DFT results

According to r²SCAN + Landauer transport, an hcp Ru bicrystal boundary of symmetric tilt type, GB plane (40-41), tilt axis [1-210] (remark: this method missed its lab check; may not be converged) has a RA of 0.611 fΩ m², a mean electron reflectivity of 46.9 % and a Landauer G/A of 0.7674 ×10¹⁵ S/m².
According to r2SCAN meta-GGA, GaAs (space group F-43m) doped with 3.4×10²⁰ cm⁻³ Sn occupying 1.56% of the Ga sublattice (periodic dopants in the neutral charge state, lattice vectors of the r2SCAN-relaxed undoped host, spin-orbit effects omitted) (remark: the same calculation in HSE06 missed its lab check) has a theoretical change in the gap between the host-like VBM and CBM on doping of -0.020 eV.
At the HSE06 on r²SCAN geometries level, an O atom (bonded to 3 In and 1 Ga; 3.67 Å from the defect) at interstitial H (charge -1; as H on metal; nearest metals Ga at 1.6 Å, In at 2.5 Å, In at 2.8 Å, In at 3.1 Å and Ga at 3.2 Å) in amorphous InGaZnO4 (remark: such values missed their lab check; a learned potential made the glass; usually not the lowest form at this charge) shows a C_Q (e²qQ/h) of ¹⁷O of 1.74 MHz.
According to r²SCAN + T-matrix and Boltzmann transport, sulfur on the arsenic site (SAs) in zinc-blende boron monoarsenide (defects of charge +1, ignoring scattering from mobile carriers) (remark: this method missed its lab check on dopants that give free carriers) has a threshold defect concentration (10% decrease in lattice thermal conductivity κ<sub>lat</sub>, 300 K) of 1e+18 cm⁻³ and a threshold defect concentration (50% decrease in lattice thermal conductivity κ<sub>lat</sub>, 300 K) of 1.2e+19 cm⁻³.